First-principles data

orthorhombic La3P2Te (Immm, no. 71) | AM05 | volume 28.7 Å³ per atom
BaSr3H4N4 (Imm2) | r²SCAN | formation energy -0.79 eV per atom
monoclinic mercury thallium lead bromide (HgTl2PbBr4) (C2/m, no. 12) | PET-OMat-S (machine-learned potential) | formation energy -0.90 eV per atom
Sr4Au4As3P (Imm2), -0.5% biaxial strain in the (001) plane | MACE-MPA-0 (machine-learned potential) (remark: without LO-TO splitting) | highest zone-center phonon frequency 268 cm⁻¹